DFT results

At the DFT (PBEsol) level, Ba$_3$NiO$_4$ (space group R$\bar{3}$c) shows a lattice constant a of 7.738 Å, a lattice constant c of 16.49 Å, a density of 6.229 g/cm³, a mean distance to the nearest neighbour of 2.258 Å and a mean distance from O to its nearest neighbour of 2.035 Å.
At the HSEsol level, the (11-20) surface of In2AlNAs2 (space group P3m1) (7.9 Å film) shows a calculated smallest direct gap of 1.128 eV.
According to DFT (r2SCAN), the (11$\bar{2}$0) face of Ba$_2$Pt$_2$Al (space group R$\bar{3}$m) (film thickness 4.4 Å) (remark: doubtful) has a density of states within about 0.2 eV of the Fermi level of 0.723 states/eV per atom.
At the r2SCAN+D3(BJ) level, substitutional Sc on the Hf site (site 3 of 4) in Hf$_4$SSe$_3$Te$_4$ (space group Pm) (1 in every 8 substituted) shows a substitution energy of -0.4 eV.
At the DFT (LDA) level, the (100) surface of TiNbO4 (space group Pmma) (3.9 Å film) (remark: doubtful) shows a work function of 4.2 eV.
At the DFT (r2SCAN) level, a neutral Li interstitial in ordered ScP$_{0.5}$As$_{0.5}$ (space group P4/mmm) (32-atom supercell, referenced to the pure elements) shows a formation energy of 0.6 eV.
According to HISS+SOC, the (10$\bar{1}$0) face of TiNbSi (space group P$\bar{6}$2m) (film thickness 17.6 Å) has a work function of 4.1 eV.
According to PET-OMat-S (machine-learned potential), Mn substituting for Nb in L12 NbRu3 (space group Pm-3m) (1 in 8) has a substitution energy of 1.0 eV.
At the PET-MAD-S 1.6 (machine-learned potential) level, Y$_4$Lu$_4$C$_3$N (space group C2/m) shows a shear modulus (Hill average) of 33.40 GPa, a Young's modulus (Hill average) of 84.01 GPa, a highest zone-centre vibration of the computed cell of 505.4 cm⁻¹, an energy of mixing from Y8C3N and Lu8C3N in the R-3m structure of -18.22 meV/atom, a Poisson's ratio (Hill average) of 0.258 and a longitudinal speed of sound in a polycrystal of 3.810 km/s.
At the MACE-MPA-0 (machine-learned potential) level, substitutional B on the C site in TiTaCN (space group R3m) (1 in every 7 substituted) shows a substitution energy of 0.3 eV.
According to DD-RSH-CAM, substitutional Hg on the Al site in double perovskite strontium aluminum niobate (1 in every 4 substituted) has a calculated gap between filled and empty levels of 0.000 eV.
According to BEEF-vdW, the (11$\bar{2}$0) face of rubidium calcium trichloride (space group R3c) (film thickness 15.1 Å) has an electron affinity of 2.7 eV.